With r2SCAN, we obtain for vacancy-mediated Zn diffusion on the Ta sublattice in elemental tantalum [Im-3m, cubic] (path: the lowest for long-range travel) (remark: a rival form or path lies close; the same calculation in PBEsol missed its lab check) an activation volume for migration (positive when the barrier increases with pressure) of 0.3 Å3, a dE_m/dε for in-plane biaxial strain, (110) plane (ε > 0 in tension, min. over orientations) of -37 meV/%, a maximum ∂Em/∂ε_biax over orientations, (110) plane, tensile strain positive of 33 meV/% and a strain coefficient of the migration energy under uniaxial tension along [100] of -1 meV/%. Calculations on Au migration by the vacancy mechanism in theta-TaN [P-6m2] (path: the lowest for long-range travel within one plane, on Ta's site, paired with a vacancy of Ta) with r2SCAN (remark: a rival form or path lies close; not checked against measurements) yield an activation volume for migration (positive when the barrier increases with pressure) of 1.3 Å3, a dE_m/dε for in-plane biaxial strain, (001) plane (ε > 0 in tension) of -102 meV/%, a minimum strain derivative of the migration barrier over orientations, uniaxial stress along [100] (tensile strain positive) of -103 meV/% and an upper limit over orientations of the slope of hopping barrier versus tensile strain, uniaxial loading along [100] of 78 meV/%. Calculations on Sc migration by the vacancy mechanism in theta-Al2O3 [C2/m] (path: the lowest for long-range travel along one line, on Al's site, paired with a vacancy of Al, charge -3) with r2SCAN (remark: a rival form or path lies close; not checked against measurements) yield an activation volume for migration (positive when the barrier increases with pressure) of 0.6 Å3, a dE_m/dε for in-plane biaxial strain, (001) plane (ε > 0 in tension) of -29 meV/% and a strain coefficient of the migration energy under uniaxial tension along [100] of 69 meV/%. With r2SCAN, we obtain for Nb migration by the vacancy mechanism in W [Im-3m] (path: the lowest for long-range travel, on W's site, paired with a vacancy of W) (remark: the same calculation in PBEsol missed its lab check) an activation volume for migration (positive when the barrier increases with pressure) of 0.8 Å3, a dE_m/dε for in-plane biaxial strain, (110) plane (ε > 0 in tension, min. over orientations) of -75 meV/%, a maximum ∂Em/∂ε_biax over orientations, (110) plane, tensile strain positive of 45 meV/%, a minimum strain derivative of the migration barrier over orientations, uniaxial stress along [100] (tensile strain positive) of -9 meV/% and an upper limit over orientations of the slope of hopping barrier versus tensile strain, uniaxial loading along [100] of -4 meV/%.